DFT results

r2SCAN predicts that Au3Pt (#139) has a volume of 16.9 Å3/atom.

r2SCAN gives MgO6RhTe (#163) an average Bader charge of Mg of 1.79 e, an average Bader charge of Rh of 1.64 e, an average Bader charge of Te of 3.37 e and an average Bader charge of O of -1.13 e.

r2SCAN gives CuMnTi2 (#123) an Im ε_inter at ħω = 3 eV of 25 and an Im ε_inter at ħω = 5 eV of 12.

r2SCAN+U gives lithium nickel orthosilicate (#7) an average Bader charge of Li of 0.90 e, an average Bader charge of Ni of 1.31 e, an average Bader charge of Si of 3.30 e and an average Bader charge of O of -1.60 e.

r2SCAN predicts that CuZrSnS4 (Imma) has a nearest-neighbour bond length d(Cu–S) of 2.32 angstrom, a nearest-neighbour bond length d(Zr–S) of 2.56 angstrom and a nearest-neighbour bond length d(Sn–S) of 2.66 angstrom.

r2SCAN+U+rVV10 predicts that Br2F4MoRb2 (#139) has a volume of 25.3 Å3/atom.

r2SCAN gives BaGaZn2 (#38) a Zn–Zn nearest-neighbor distance of 2.50 angstrom, a nearest-neighbour bond length d(Zn–Ga) of 2.56 angstrom and a nearest-neighbour bond length d(Ba–Zn) of 3.42 angstrom.

r2SCAN shifted to the HSE06 gap predicts that Ba2GaO6Ru (#225) has a refractive index n (λ → ∞) of 2.42, an optical dielectric constant of 5.84, an index of refraction at 589 nm of 2.63, a photon energy at which the direct absorption coefficient reaches 1 μm⁻¹ of 2.75 eV, a theoretical offset of the absorption onset above the band gap of 0.51 eV and a photon energy at which the direct absorption coefficient reaches 10 μm⁻¹ of 2.83 eV.

r2SCAN+U gives Cs2KTiF6 (Immm) a distance to the convex hull of 0.0 meV atom⁻¹ and a D_calc of 4.11 g/cc.

r2SCAN predicts that Ag2Au3Zn8 (C2/m) has a volume-normalised absorption cross-section of a small spherical particle in water over 400–700 nm of 13 μm²/μm³ and a volume-normalised absorption cross-section of a small spherical particle in water over 700–1350 nm of 2.2 μm²/μm³.

r2SCAN predicts that La4SiZn3 (#123) has a L* of 81, a CIELAB a* (+ red, − green) of -2, a b* value of 2 and a colour coordinate C* (CIELAB) of 3.

HSE06 gives Cl6CoIr (#1) a size of the largest magnetic moment inside any cobalt atomic sphere of 2.66 μB and a size of the largest magnetic moment inside any iridium atomic sphere of 0.57 μB.

r2SCAN gives Ca3NTl (#221) a volume of 23.8 Å3/atom.

r2SCAN+rVV10 predicts that Bi3In4Mg2 (#2) has a plasma energy of 4.72 eV, a vF,rms of 7.77 ×10⁵ m/s, a product of resistivity and mean free path of 18.5 ×10⁻¹⁶ Ω m², a plasma frequency along the direction where it is lowest of 4.04 eV, a largest principal plasma frequency of 5.74 eV and a ρλ along the most favorable axis of 13.6 ×10⁻¹⁶ Ω m².

r2SCAN gives BiIrSc4 (#11) a formation enthalpy of -0.69 eV/atom.

r2SCAN+rVV10 predicts that Br2Cl5Cu2Tl3 (#139) has a theoretical fundamental gap including spin–orbit effects of 0.00 eV.